Simulation summary

MS-PBEl predicts that Sc3Rh2Zn (P4/mmm) has an E_f of -0.82 eV atom⁻¹.
HSE06 gives YTlGeBr6 (P312) an E_f of -1.41 eV atom⁻¹.
r2SCAN gives MgScCu3Ag (R3m) an E_f of -0.17 eV atom⁻¹.
vdW-DF3-opt2 gives PbCl3 (Fm-3m) (remark: doubtful: it includes the strain energy of another functional's geometry) an E_f of -0.86 eV atom⁻¹.
r²SCAN+D4 predicts that Cs3Tl2InO6 (C2/m) has an E_f of -1.28 eV atom⁻¹.
RPA@PBEsol predicts that Ru3AlNi2 (P3m1) (remark: doubtful: it includes the strain energy of another functional's geometry) has an E_f of -0.09 eV atom⁻¹.
MACE-MPA-0 (machine-learned potential) predicts that Cd4HgSeTe4 (I-4) has an E_f of -0.46 eV atom⁻¹.
mBEEF predicts that LaYIn2S6 (Pmn2_1) has an E_f of -1.48 eV atom⁻¹.
r2SCAN predicts that LaRh3B (Pm-3m) has an E_f of -0.73 eV atom⁻¹.
HSE06 gives BaSrAg4Ge2Si2 (Amm2) an E_f of -0.29 eV atom⁻¹.
rSCAN gives Au7Si (Fm-3m) an E_f of 0.12 eV atom⁻¹.
HSE06+D3(BJ) gives TeOH2 (Pca2_1) (remark: doubtful: it includes the strain energy of another functional's geometry) an E_f of -0.03 eV atom⁻¹.
HSE06 gives PtAl6Si2 (P-62m) (remark: doubtful: it includes the strain energy of another functional's geometry) an E_f of -0.31 eV atom⁻¹.
PET-MAD-S 1.6 (machine-learned potential) gives KAgNaIrH6 (F-43m) an E_f of -0.19 eV atom⁻¹.
MS-PBEl gives BaAs2B2O7 (R32) an E_f of -2.10 eV atom⁻¹.
PBEsol predicts that epsilon-TaN (P-62m) has an E_f of -1.34 eV atom⁻¹. Measurements on TaN (phase not stated) find a formation enthalpy of -58.2 kcal/mol (298 K).